1. tetragonal BiY2S2 [I4/mmm, tetragonal]: MACE-MPA-0 (machine-learned potential) heat of formation -1.3 eV atom⁻¹
2. tetragonal MnTl2SiTe4 [I-42m, tetragonal]: DFT-HSE06 heat of formation -0.4 eV atom⁻¹